{"compound": "cleavage of hydrogen from surface-bound CH3CC, with CH2CC and H both staying adsorbed, on TaSi2(10-12) terminated by silicon", "method": "rev-vdW-DF2", "remark": "not checked against measurements", "ΔrE for separately adsorbed species [eV]": 0.46}
{"compound": "ZnInGaO4", "space_group": "R3m", "system": "Pb on Zn's site", "method": "DFT (r2SCAN)", "net atomic charge of Pb from Bader analysis, defect charge state +2 [e]": 2.08, "net atomic charge of Pb from Bader analysis, defect charge state +1 [e]": 1.68, "net atomic charge of Pb from Bader analysis, defect charge state 0 [e]": 1.38}
{"compound": "an extra Ru atom in amorphous Al2SiO5", "system": "charge 0, mean over cells' lowest sites", "method": "DFT (r2SCAN)", "remark": "not checked against measurements; a learned potential made the glass", "solution energy referenced to bulk Ru [eV]": 3.66, "solution energy (atomic Ru reference) [eV]": -2.61}
{"compound": "adatom of H on free-standing monolayer MoS2 (2H) under 4% biaxial tension", "method": "rev-vdW-DF2", "favoured charge state q for EF in the middle of the gap [e]": 1}
{"compound": "free-standing Hf0.5Zr0.5O2 slab (parent phase: polar orthorhombic Pca21, orientation: (100), cation layers: 8)", "system": "polar axis [001], Hf planes alternating with Zr planes, O → 2 F substitution at a coverage of 2 per 26 Å² on each surface", "method": "r2SCAN+rVV10", "remark": "not checked against measurements", "bulk-normalized polar displacement at the slab center (component along the bulk polarization) [%]": 100, "in-plane polar displacement of cations relative to anions at the film centre (magnitude) [Å]": 0.289, "polar displacement Δz (cation minus anion) in the central layers of the slab, toward the positive surface [Å]": 0.006}
{"compound": "wurtzite gallium mononitride", "space_group": "P63mc", "system": "O–P defect pair (O_N–P_N), charge +1, atom: O with 4 Ga at 2.01 to 2.03 Å, part of the defect", "method": "HSE06 ΔSCF on r2SCAN geometries", "remark": "such values missed their lab check", "ΔEB(O 1s) relative to O_N (q = +1) [eV]": -0.04}
{"compound": "an extra Ti atom in amorphous Ti42Si8N50", "system": "relaxed from the largest voids, mean over sites", "method": "DFT (r2SCAN)", "remark": "a learned potential made the glass", "Bader charge of Ti at rest [e]": 1.63, "Bader volume of Ti at its equilibrium site [Å^3]": 9.5, "atomic magnetic moment of Ti at a local energy minimum [μB]": 0.0, "equilibrium distance between Ti and the closest atom [Å]": 2.00}
{"compound": "ion-pair production in the gas phase (e + RuHF → RuH⁺ + F⁻ + e)", "method": "CCSD(T)//ωB97X-D3(BJ)", "remark": "not checked against measurements; a ground state's spin is unsure", "thermodynamic threshold energy at 0 K [eV]": 9.31}
{"compound": "O-transfer step from adsorbed CH3N(CH3)CH2C(CH3)(O)O to the Cu(111) surface, CH3N(CH3)CH2C(CH3)(O)O* → CH3N(CH3)CH2C(CH3)O* + O*", "method": "optB88-vdW//rev-vdW-DF2", "remark": "the same calculation in rev-vdW-DF2 missed its lab check; the top lies below the separated reactants or products", "intrinsic activation energy of the surface step, from the adsorbed reactant [eV]": 0.28}
{"compound": "diamond cubic Si", "space_group": "Fd-3m", "system": "Au on Si's site next to C on Si's site, charge +1, Cs but nearly C3v symmetry, local vibrational mode: the highest of 2, mainly a stretch of Si-C", "method": "PBEsol at r2SCAN's lattice", "ω_harm (64-site cell, 1 k-point) [cm-1]": 691}
{"compound": "TiP-type HfP", "space_group": "P63/mmc", "system": "r2SCAN structure", "method": "r2SCAN + Boltzmann transport with a constant mean free path", "remark": "this method missed its lab check", "ordinary Hall coefficient R0 at 295 K in a weak field parallel to a (negative for electron-like carriers) [×10⁻¹⁰ m³/C]": -12.7, "initial slope dρ_H/dB of the ordinary Hall resistivity at 295 K for B ∥ c (negative if electron-like) [×10⁻¹⁰ m³/C]": -5.23, "low-field ordinary Hall constant at 295 K, averaged over field directions (positive if hole-like) [×10⁻¹⁰ m³/C]": -10.2}
{"compound": "an isolated pair of neutral Se and Hf atoms", "system": "lowest electronic state found, relative to the separate atoms", "method": "scalar-relativistic LDA", "remark": "not checked against measurements", "interaction energy ΔE_int at 0.8 Å [eV]": 489.5, "interaction energy ΔE_int at 0.9 Å [eV]": 300.2}
{"compound": "Hf0.5Zr0.5O2 in space group Pca2₁ (No. 29)", "system": "single-domain (001) epitaxial film at +1% in-plane biaxial strain, single Hf16Zr16O64 SQS, 1 ∥ long axis, 3 ∥ polarization defined relative to the fluorite phase", "method": "DFT (LDA)", "remark": "not checked against measurements", "clamped-film piezoelectric coefficient d33,f along the film normal [pm/V]": -5.12}
{"compound": "surface obtained by adding 5.3 Cl atoms per nm² to bare Ru(0001)", "system": "recoil ejection of Cl from the surface, outermost surface Cl, 3-fold coordinated to Ru, kicked straight out along the normal, lateral cell area 0.76 nm², 0 K", "method": "RPBE on r2SCAN geometries", "remark": "the same calculation in r2SCAN missed its lab check on differences between elements' cohesive energies", "unrelaxed removal energy of neutral Cl (all atoms fixed) [eV]": 3.39}
{"compound": "zinc-blende gallium monoarsenide", "system": "B–H defect pair (B_Ga–H_i), charge 0, C3v symmetry, local vibrational mode: the 3rd highest of 4, 2-fold degenerate", "method": "DFT (r2SCAN)", "remark": "less sure, as it changed much in a smaller cell", "fractional contribution of the defect's boron atom to the kinetic energy of the mode": 0.85, "fractional contribution of the defect's hydrogen atom to the kinetic energy of the mode": 0.06, "kinetic energy distribution (KED) fraction for the most strongly contributing of 3 As atoms located 2.13 Å from the defect B": 0.03, "kinetic energy distribution (KED) fraction for the 2nd most contributing of 3 As atoms located 2.13 Å from the defect B": 0.03, "kinetic energy distribution (KED) fraction for the 3rd most contributing of 3 As atoms located 2.13 Å from the defect B": 0.03}
{"compound": "a-Si3N4 surface at coverages of 4.3 nm⁻² for NH2 and 4.3 nm⁻² for NH", "system": "surface N atom (bonded to 2 H and Si, and to Mo of the adsorbate; donating 2 H bonds to N; 0.7 Å below the adsorbate-free surface's top heavy atom) beside intact adsorbed Mo(NMe2)4, adsorbed at an areal density of 0.86/nm²", "method": "r2SCAN+rVV10", "remark": "one small patch, and a learned potential made the glass; the surface is metastable, as it has a lower form; partly dissociated, with a bond stretched by over 18%; a bond of the surface opens", "N-H bond length (min) [Å]": 1.02, "N-H bond length (max) [Å]": 1.03, "length of the N–Si bond [Å]": 1.75, "interatomic distance of the N-Mo bond (substrate to adsorbate) [Å]": 2.33, "minimum d(H···A) for hydrogen bonds donated to N [Å]": 1.83}
{"compound": "gas-phase dissociation SiPh⁺ → Si⁺ + Ph", "method": "ωB97M-V//ωB97X-D3(BJ)", "remark": "not checked against measurements", "fragmentation energy at 0 K [eV]": 5.11}
{"compound": "the gas-phase dissociation C6F5⁻ → C6F4⁻ (SMILES Fc1c#cc(F)c(F)c1F) + F", "system": "parent molecule: pentafluorophenyl radical", "method": "ωB97M-V//ωB97X-D3(BJ)", "remark": "not checked against measurements", "fragmentation energy at 0 K [eV]": 4.99}
{"compound": "the reactant complex of the gas-phase ligand exchange MoF6 + AlCl3 → MoClF5 + AlCl2F", "system": "singlet", "method": "ωB97X-D3(BJ)", "r(Al–F) for the bond made in the reaction [Å]": 1.94, "Mayer bond index of the Al-F bond that the reaction creates": 0.36}
{"compound": "clean TiN(100) surface", "system": "reaction [C2H5O]* + Ru(EtCp)2 → EtCp* + [C2H5O]Ru(EtCp) (Ru(EtCp)2 = bis(ethylcyclopentadienyl)ruthenium) at a full inhibitor layer of ethanol (bound by EtOH → C2H5O* + ½ H2; 6.7 per nm²), supercell area of 1.78 nm²", "method": "rev-vdW-DF2//r2SCAN+rVV10", "remark": "not checked against measurements; from a constrained structure, not a true saddle", "apparent barrier (transition state vs. separated reactants) [eV]": 8.31, "activation barrier relative to the adsorbed state [eV]": 8.86}
{"compound": "a-SiO2 surface at a coverage of 4.1 Si-CH3 nm⁻²", "system": "etch step (*O)3Si(CH3) + H2O(g) → (*O)2Si(CH3)(OH) + *OH (H2O breaking the Si-O back bond), scission of the 1.66 Å bond at the Si with starting bonds Si-O 1.61, 1.64, 1.66 Å and Si-C 1.84 Å, in-plane cell area 1.45 nm²", "method": "r2SCAN+rVV10", "remark": "may include the release of crowding strain; one patch of a glass that a learned potential made; one site of one small amorphous model; charges from the smooth valence density", "q_Bader summed over the atoms from the gas (adsorbed product state) [e]": -0.13}
{"compound": "amorphous In-Ga-Zn-O (In:Ga:Zn = 5:1:6)", "system": "Zn atom (bonded to 4 O; 3.97 Å from the defect) at an O vacancy holding one H (charge -1; as H on metal; the missing O was bonded to 2 In and 2 Zn; nearest metals Zn at 1.8 Å, In at 2.0 Å, Zn at 2.3 Å, In at 2.7 Å and In at 3.7 Å)", "method": "HSE06 on r2SCAN geometries", "remark": "such values missed their lab check; a learned potential made the glass; it may ionize in a larger cell; metals trap two of the electrons, and in HSE06 such forms are almost never as stable as charge +1", "C_Q(⁶⁷Zn) [MHz]": -23.7}
{"compound": "polar orthorhombic (space group No. 29) HfO2 with Ce on 6.25% of cation sites, the dopants arranged to fill adjacent cation planes normal to c in turn", "system": "no applied stress, Hf30Ce2O64 supercell, polarization reversed uniformly by way of the tetragonal phase", "method": "r2SCAN+rVV10", "volume per cation site at the transition state [Å^3]": 33.59, "theoretical band gap (at the transition state) [eV]": 2.57}
{"compound": "Si-C bond breaking in the Si(OH)2F-CH2SiH3 model cluster for SiC or SiCO (etchant: HF, solvent: water)", "system": "3 extra explicit H2O, [etchant] = 1 M, direct route, no adduct", "method": "DLPNO-CCSD(T)/CBS//B3LYP-D4 plus ωB97M-V/SMD solvation", "remark": "this method missed its lab check", "ΔG‡(25 °C, largest rise from reactants or any earlier minimum) [kJ/mol]": 162.8, "per-bond log10 TST rate (rate in s⁻¹) for 1 M etchant at T = 25 °C": -15.7}